Cs3ClBr2 in P-3m1
functional: PBEsol
lowest optical phonon at the zone centre (negative if imaginary): 38.13 cm⁻¹

Y3IrRhPtZn3 in P3, neutral Y vacancy, 27-atom cell
functional: r2SCAN
mean outward shift of the defect site's first shell of neighbours: -0.049 Å
largest shift of a host atom: 0.264 Å

1T-TaTe2 in P-3m1, atomically thin sheet, 1L
functional: LDA (VWN)
density of states within about 0.2 eV of the Fermi level: 0.722 states/eV per atom

PtPd2Te3Se3 in P3m1, (11-20) surface, 3.9 Å film
functional: r2SCAN
density of states within about 0.2 eV of the Fermi level: 0.430 states/eV per atom